PbZn4S3Se2 (Imm2) by PBEsol → cell volume per atom 23 Å³/atom
Cs4Au2PSb (#38) by PET-OMat-S+D3(BJ) (machine-learned potential) → cell volume per atom 38 Å³/atom
CoCu5Al4 (#156) by r²SCAN → magnetization M 0.2 Bohr magnetons per atom
V3Fe2 (#12) by MACE-MPA-0 (machine-learned potential) → incompressibility 193 GPa
PbIn2SnO6 (R-3), at 6 GPa by HSE06 → cell parameter a 5.489 angstrom, c lattice constant 17.17 angstrom, density 7.242 g/cm3, mean nearest-neighbour (NN) spacing 2.118 angstrom, shortest center-to-vertex distance in the Pb coordination polyhedron 2.507 angstrom, d_max from Pb to its first coordination shell 2.507 angstrom
LaSH (#187), at 6 GPa by GW (G0W0 from HSE06) → theoretical smallest valence-to-conduction band gap at the same k-point 3.833 eV
Ag7Cu (#69) by HSE06 → average DOS within approximately ±0.2 eV of the Fermi level 0.250 states/eV per atom
Pd2PTe3 (#164), on the lattice of Pd2AsTe3 by PBEsol → average DOS within approximately ±0.4 eV of the Fermi level 0.416 states/eV per atom
Lu3AlO6 (Cmc21) by HSE06 → cell parameter a 8.692 angstrom, lattice parameter b 10.88 angstrom, c lattice constant 5.287 angstrom, density 8.611 g/cm3, mean nearest-neighbour (NN) spacing 1.967 angstrom
Sc5RhPd4 (#123), +2% biaxial strain in the (100) plane by r2SCAN-L → theoretical energy band gap 0.0 eV
C2F4 (#14), at 2 GPa by HSE06+D3 → theoretical energy band gap 6.7 eV
Y2Ni3InGe4 (#115) by MACE-MPA-0 (machine-learned potential) → cell volume per atom 18 Å³/atom